Computed values

Task: estimate the HSE06 result for Ca5Si2N6 in C2/c.
Answer: calculated minimum direct energy gap 3.55 eV

Task: estimate the r²SCAN+rVV10 result for K4HfSe4 in P42/nmc.
Answer: volume 34 A^3/atom

Q: What does r²SCANh give for Cd8Ga8AsP7S8 in P1?
A: The calculated band gap E_g is 2.1 eV.

Q: What does r²SCAN+rVV10 give for NaAg3TiTe4 in P-43m?
A: The density ρ is 5.39 g/cm³ and the cohesive energy (E_coh) is 3.33 eV atom⁻¹.